| compound | space group | case | functional | remark | result |
|---|---|---|---|---|---|
| Si(111), with one H on each top Si atom, after replacing 7.8 H per nm² by I | - | removal of one surface atom as SiI4(g), 1.15 nm² cell | HSE06//r²SCAN+rVV10 | not checked against measurements; an upper bound | removal energy at the easiest site found, with any ligands taken from the surface 4.91 eV |
| pristine Rh(111) | - | C atom (in C4H9S; bonded to 2 H and 2 C; one of 2 alike) of reacted BuSH (split into C4H9S (on Rh) and H (on Rh)), adsorbed at an areal density of 1.01/nm² | PBEsol ΔSCF on r²SCAN+rVV10 geometries | its lab check passed, but had no case like this; other products may be lower | C 1s core-level binding energy (CLBE, Fermi-level reference, aligned to one measured peak) 284.33 eV |
| Ir substituting for Ti in amorphous TiB2 | - | site-averaged | PBEsol on r²SCAN geometries | not checked against measurements; a learned potential made the glass | substitution energy with bulk Ir and bulk Ti as reference states 1.35 eV |
| gaseous FeOCl2 | - | name: dichlorooxoiron | B2GP-PLYP-D3(BJ)//ωB97X-D3(BJ) | not checked against measurements | anion vertical detachment energy 4.66 eV |
| the second transition state in the aqueous cleavage of the Sn-O bond of Sn(OH)3-OIn(OH)2(H2O) (a cluster model of an oxide of In, Ga, Zn or Sn, such as IGZO or ITO) by HF with H3O⁺ | - | 3 further explicit waters, etchant at 1 mol/L, its parts already together, a path on which the metal first binds the new group; at this point: Sn-O breaks | ωB97M-V/SMD//B3LYP-D4 | - | WBI of the Sn–O bond to the leaving group 0.05; IAO atomic charge at the Sn centre 1.99 e; partial charge on the leaving oxygen from intrinsic atomic orbital analysis -0.93 e |
| amorphous oxide with a metal composition of In:Ga:Zn = 10:1:1 | - | In atom (bonded to 6 O at 2.13 to 2.29 Å), quenched structure 2, no defects | r²SCAN with semicore states | such values missed their lab check, which had only other elements; a learned potential made the glass | ¹¹⁵In quadrupolar coupling constant C_Q 165 MHz |
| CH3CH2CH2CH3(a) → CH3CH2CH2CH2(a) + H(a) on the Ni(111) facet | - | - | rev-vdW-DF2 | this method missed its lab check | reaction barrier measured from the adsorbed reactant 0.76 eV; ETS relative to the gas-phase reactant 0.30 eV |
| the reaction Sc(MeCp)3(g) + 3 Al(CH3)3(g) → Al3Sc(s) + 3 cyclo[C(CH2)CHCHCHCH](g) + 9/2 C2H4(g) + 6 H2(g) | - | - | ωB97M-V with measured sublimation enthalpies and rev-vdW-DF2's formation energy of the solid | this method missed its lab check | ΔHr at 298 K 10.19 eV |
| N at the Ir Σ3 (112)[1-10] symmetric tilt GB (fcc) | - | areal solute density 1/0.72 nm⁻² | DFT-r2SCAN | this method missed its lab check | segregation energy from interstitial solution in bulk iridium to the energetically most favourable site (negative if bound) -0.65 eV |
| the gas-phase dissociative electron attachment e⁻ + CF3OH → CF3⁻ + OH | - | parent molecule: trifluoromethanol | PBE0-D3(BJ)//ωB97X-D3(BJ) | not checked against measurements | 0 K thermochemical threshold energy 3.22 eV |
| interstitial F at the Σ5 (310)[001] symmetric tilt grain boundary in CsCl-type RuAl | - | 3.55 solute atoms per nm² | LAK + Landauer transport | the same calculation in r2SCAN missed its lab check on pure metals' clean boundaries; may not be converged | segregation-induced change in GB specific resistance -0.24 fΩ m²; AR 2.32 fΩ m²; mean electron reflection probability 75.2 %; Landauer conductance per unit cross-sectional area 0.3233 ×10¹⁵ S/m² |
| otherwise clean Ge(001)-2×1 under −1.5% in-plane strain | - | reaction H* + H* → H2(g) (recombinative desorption) at the two atoms of one dimer (Ge-H and Ge-H), 2.48 nm² supercell | rev-vdW-DF2//r²SCAN+rVV10 | not checked against measurements; other bonds change too; the surface rearranged as it relaxed | reaction energy ΔEr to the isolated products 0.80 eV; reaction energy with products still adsorbed 0.74 eV; energy cost of desorbing the gaseous product from the surface 0.06 eV |
| isolated slab with 8 metal-atom layers built from bulk ferroelectric Pca21 HfO2 in the (101) orientation | - | [001] polar axis, 1×2 in-plane cell, 3 OH⁻ per 73 Å² cell bound to the positive side, each balanced by one H⁺ bound to the negative side | LDA on r²SCAN+rVV10 geometries | not checked against measurements; includes the effect of the field from its faces' net charge | slab energy in excess of the bulk crystal and free H2O at 0 K, divided by the total area of both surfaces 1.242 J/m^2; E − E_ref (ref.: bulk monoclinic P21/c with isolated H2O at 0 K) 401.3 meV per cation; E(products) − E(reactants) per pair of charges put on the faces when the bare slab takes up H2O -2.920 eV |
| ZB Al0.83Sc0.17N containing 4.17% yttrium (cation basis) | - | σ = 0, single SQS configuration, Al38Sc8Y2N48 | DFT-r2SCAN | not checked against measurements | unit-cell edge length a 4.491 Å |
| C-doped Janus 2H-MoSSe monolayer, C on the Se sublattice, free-standing | - | - | dielectric-dependent range-separated hybrid r²SCAN | a charge is only barely stable | preferred charge state when the Fermi level lies at the middle of the band gap 0.00 e; highest thermodynamically stable charge state 1 e; most negative stable charge state -1 e |
| gas-phase reaction Mn(dmp)2 → Mn(dmp) + dmp | - | dmp: 3-dimethylaminopropyl | r²SCAN-D4//PBE0-D3(BJ) | not checked against measurements | bond dissociation enthalpy (BDE) at 298 K 287.2 kJ mol⁻¹ |
| gas-phase ion-pair formation e⁻ + NbEtCl4 → NbCl4⁻ + C2H5⁺ + e⁻ | - | - | r²SCAN-D4//ωB97X-D3(BJ) | not checked against measurements | 0 K thermochemical threshold energy 7.38 eV |
| the gas-phase dissociative electron attachment e⁻ + Se(CF3) → Se⁻ + CF3 | - | - | ωB97M-V//ωB97X-D3(BJ) | not checked against measurements | 0 K thermochemical threshold energy 0.69 eV |
| glassy Nb2O5 | - | reaction Nb-O + H2O → Nb-OH + H-O of one molecule with one Nb-O bond, for cleavage of one 1.88 Å bond selected for a low transition-state energy, where the attacked Nb has 5 O neighbors and the departing O has 2 Nb neighbors, with an Nb–O–Nb angle of 99° | rev-vdW-DF2 on r²SCAN+rVV10 geometries | the same calculation in r2SCAN+rVV10 missed its lab check on reaction energies; a learned potential made the glass; other bonds change too; the search is unsure in glasses with a metal; the molecule splits at another bond first; the attacked bond doesn't fully break | reaction energy relative to the gas-phase molecule and the pristine glass (negative = exothermic) -1.11 eV |
| Cl at the Cu/β-Si3N4 coincidence phase boundary, (111) plane of Cu against (0001) plane of β-Si3N4 | - | energetically preferred interstitial site, solute coverage of one atom per 0.50 nm², surface unit cells matched 9:1, relative rotation 0°, -0.3% and -0.3% strain on Si3N4 | DFT-r2SCAN | not checked against measurements; an idealized interface, with no sites tried inside the Si3N4 | impurity segregation energy with respect to the substitutional position in bulk Cu (negative = attractive) -0.55 eV |
| amorphous Al2O3 with 7.2 OH per nm² | - | Mo(CO)6 adsorbed on a full inhibitor layer of methanesulfonic acid (bound by MeSO3H + OH* → CH3SO3* + H2O; 3.6 per nm²), less one molecule per cell,, 1.11 nm² cell | HSE06-D3(BJ)//r²SCAN+rVV10 | not checked against measurements; one patch of a glass that a learned potential made; the slab has a lower form | ΔE_ads for the molecularly adsorbed state (negative = stable) -0.76 eV |
| pseudomorphic Pd on Zn(0001) | - | - | r²SCAN+rVV10 | - | epitaxial strain vs. relaxed fcc (111) of the film material (tension > 0) -5.7 % |
| RuH(PF3)2(a) → Ru(PF3)2(a) + H(a) on the Ru(0001) facet | - | - | harmonic transition-state theory on r²SCAN+rVV10//rev-vdW-DF2 | the same calculation in rev-vdW-DF2 missed its lab check on barriers | log10 of the reverse rate constant in s⁻¹ at 300 °C, per site at unit coverages 9.0 |
| amorphous HfO2/amorphous SiO2 heterostructure | - | Si atom (bonded to 4 O at 1.60 to 1.65 Å; 3.4 Å from the defect's centre; 2.3 Å into the amorphous SiO2 from the interface) at interstitial H (charge +1; 2.1 Å into the amorphous SiO2 from the interface) in a stack | PBEsol ΔSCF on HSE06 geometries | atoms' shifts narrowly missed their lab check; one small model of the interface; the frozen core made Si's shifts 12% too large in test molecules | final-state relaxation contribution to the Si 2p BE shift vs. the same atom with no defect 0.03 eV |
| RuH2(PF3)4 adsorbed on Ru/Si-terminated CsCl-type RuSi(110) | - | - | rev-vdW-DF2 | this method missed its lab check on binding energies | harmonic ΔG_ads at 200 °C, 10 Pa 0.63 eV; harmonic ΔG_ads at 300 °C, 10 Pa 0.93 eV; harmonic ΔG_ads at 400 °C, 10 Pa 1.24 eV |
| 3C-SiC crystal (F-43m) with 1.8×10²¹ phosphorus atoms per cubic centimeter incorporated on 3.7% of its carbon sites | - | non-SOC calculation, ordered array of neutral impurities, host at its undoped r2SCAN lattice constants | LAK on r²SCAN geometries | not checked against measurements | rms electron–defect scattering matrix element of the dopant multiplied by supercell volume Ω, for q = 0.96 Å⁻¹ at 0.89 eV from the conduction band edge 52 eV Å³ |
| wurtzite Al0.67Sc0.33N with Si on 18.8% of the cation sites and compensating vacancies on 6.25% of the cation sites | - | stress-free, one quasi-random Al20Sc16Si9N48 cell, single domain | r²SCAN+rVV10 | - | piezoelectric tensor component e33 at fixed internal coordinates -0.46 C/m²; internal-strain contribution to the piezoelectric constant e33 3.03 C/m²; clamped-ion elastic stiffness C33 386 GPa |
| gaseous AsF5 | - | name: arsenic pentafluoride | PBE0-D3(BJ)//ωB97X-D3(BJ) | the double hybrid and the other functionals disagree | VIE 14.85 eV |
| bare Cu(111) | - | reaction [C2H5O]* + Hf(MeCp)2Me(OMe) → Me* + [C2H5O]Hf(MeCp)2(OMe) (Hf(MeCp)2Me(OMe) = methoxo(methyl)bis(methylcyclopentadienyl)hafnium) at a full inhibitor layer of ethanol (bound by EtOH → C2H5O* + ½ H2; 4.7 per nm²), 1.48 nm² cell | optB88-vdW//r²SCAN+rVV10 | not checked against measurements; an unconfirmed saddle | ETS relative to the separated reactants 0.45 eV; activation barrier from the adsorbed state 1.29 eV |
| GaP | F-43m | under uniaxial tension along [110], all other stress components relaxed | DFT-r2SCAN | - | ρv² of the slowest elastic wave at 22.5% elongation 5.4 GPa |
| MoSi2 | I4/mmm | free-standing 1.81 nm thick (110) film, 8 atomic planes, ordered array of 5.6 N adatoms per nm² on the upper surface | DFT-r2SCAN | - | N height above the topmost atom of the film 0.93 Å; smallest N adatom–Si nearest-neighbour separation 1.72 Å |
| bare Mo(110) surface | - | reaction C2H5S* → C2H4 + SH* at a full inhibitor layer of ethanethiol (bound by EtSH → C2H5S* + ½ H2; 5.9 per nm²), surface cell area 1.54 nm² | transition-state theory on rev-vdW-DF2//r²SCAN+rVV10 | r2SCAN+rVV10 missed its lab check on layers' densities and losses; the loss may only thin the layer; with estimated vibrations | log10 of the site-normalized net reaction rate in s⁻¹ at 150 °C, with competing channels neglected -1.5; log10 of the site-normalized net reaction rate in s⁻¹ at 250 °C, with competing channels neglected 1.3; log10 of the site-normalized net reaction rate in s⁻¹ at 350 °C, with competing channels neglected 3.2; log10 of the site-normalized net reaction rate in s⁻¹ at 450 °C, with competing channels neglected 4.6 |